K2WOCl5 [I4mm] | DFT (r2SCAN) | lowest ω_opt(Γ) (< 0 if imaginary): -44.07 1/cm
L12 Co3Ti, -1.2% isotropic strain within the (110) plane | DFT (r2SCAN) (remark: doubtful) | lowest ω_opt(Γ) (< 0 if imaginary): 185.9 1/cm
Ca2STe [R3m, #160] | revTPSS | average volume per atom: 37.4 Å^3/atom
InPdScMg [F-43m, #216] | DFT (PBEsol) | B0: 87 GPa
CuZrBa [P4/nmm, #129], with the lattice vectors of BaZrPt | DFT (PBEsol) | ab-plane electron-phonon resistivity at room temperature: 75.76 μΩ·cm | c-axis electron-phonon resistivity at room temperature: 169.1 μΩ·cm | electron-phonon mass enhancement parameter λ: 0.820 | electron mean free path λ (300 K): 1.821 nm
AlGaAs2 [P3m1, #156] | r2SCAN+D3(BJ) | calculated band gap Eg: 1.26 eV
MgCdZnSe3 [Cm] | DFT (PBEsol) | average volume per atom: 25.4 Å^3/atom
Bi2S3 [P21/m, #11], with the lattice vectors of Bi2Se3 | PET-OMat-S (machine-learned potential) | lowest ω_opt(Γ) (< 0 if imaginary): 32.80 1/cm
Ga2In3P5 [I-4m2, #119] | DFT (r2SCAN) (remark: without LO-TO splitting) | highest-frequency Γ mode without LO–TO splitting: 359 1/cm
CuLaO2 [P63/mmc, #194] | DFT (PBEsol) (remark: doubtful: two programs disagree under PBEsol) | orientationally averaged effective hole mass (harmonic average): 1.993 m_0
Li4Rb2KCsTe4 [I4mm, #107], +0.75% isotropic strain within the (001) plane | DFT (r2SCAN) | unit cell dimension a: 7.062 angstrom | c lattice constant: 15.94 angstrom | crystal density: 3.682 g/cm³ | avg. NN distance rNN: 3.142 angstrom | distance from cesium to the closest atom in its first coordination shell: 3.744 angstrom | maximum first-shell Cs–neighbour separation r_max: 3.782 angstrom
Al4HfTiO10 [Amm2] | MACE-MPA-0 (machine-learned potential) (remark: without LO-TO splitting) | highest-frequency Γ mode without LO–TO splitting: 841 1/cm